At the r²SCAN level, the Ta<sub>Zn</sub> defect in zinc oxide (charge +3) shows a Ta–O interatomic distance (4 closest O neighbours) of 1.87 Å and a radial force constant k<sub>r</sub> between Ta and each of its 4 nearest O neighbours of 24.9 eV/Å².